Calculated properties

We ran DD-RSH-CAM on Al at an interstitial site (Al_{i}) in 2H-molybdenum diselenide (remark: a lower state may be missing; this method missed its lab check) and found that its (2+/1+) defect level above the top of the valence band is 0.34 eV and its (2+/1+) defect level below the bottom of the conduction band is 1.05 eV.